First-principles data

Compound, Symmetry, Method, 400–700 nm absorption cross section per volume of a sphere in water in the small-particle limit [μm²/μm³], 700–1350 nm absorption cross section per volume of a sphere in water in the small-particle limit [μm²/μm³]
Ge2Ir2La, I4/mmm, r2SCAN, 13, 6.7
Au6CaZn2, P6/mmm, r2SCAN, 25, 5.1
Cu3La2Pt, Pmm2, r2SCAN, 20, 5.6
AgBa2Bi2, C2/m, r2SCAN+rVV10, 14, 2.7
AuIn3Sr4, P4/mmm, r2SCAN, 34, 6.3
Ge3Pd4Y2Zn, P-4m2, r2SCAN, 26, 6.6
PPd3Sn2, Cmc21, r2SCAN, 14, 4.5
PtTaZn, P-62m, r2SCAN, 11, 3.7
YAuSi2, Cmcm, r2SCAN, 13, 5.3
ZrRhAu2, P4/nmm, r2SCAN, 12, 6.5
LaN4Ta2, Cmcm, r2SCAN, 8.9, 7.6
Al4Ga3SiSr2, P-4m2, r2SCAN, 9.7, 4.9
hexagonal Laves phase HoOs2, -, r2SCAN, 11, 3.6
CoGa2LaZn, P4/mmm, r2SCAN, 11, 4.5
PPtZr, P-6m2, r2SCAN, 11, 5.6
Au8Ta, I4/mmm, r2SCAN, 22, 3.7
Al6Cu6Y, Immm, r2SCAN, 14, 5.0
In2NiSn4Sr2, I4/mmm, r2SCAN, 15, 3.7
In3PtY4, P4/mmm, r2SCAN, 17, 6.2
HfRu5Zr4, P4/mmm, r2SCAN, 10, 4.6
Cu5MgPd6, Immm, r2SCAN, 19, 5.1
AlPtY4Zn2, R-3m, r2SCAN, 16, 6.9
Ti2AlC, R3m, r2SCAN, 13, 6.7
YPdAgAu, F-43m, r2SCAN, 34, 2.2
As2PdSe3Y6, C2/m, r2SCAN, 16, 15
CrMnRuSi, F-43m, r2SCAN, 8.6, 3.4
AlMn2Ni, F-43m, r2SCAN, 12, 6.6
Co3Sc2Sn, P63/mmc, r2SCAN, 16, 4.2
NbVAs, Pnma, r2SCAN, 13, 4.5
In2P2Yb, R-3m, r2SCAN, 4.2, 4.3
AuCaGe, Imm2, r2SCAN, 11, 5.6
La6S5Sb, C2/m, r2SCAN+rVV10, 21, 25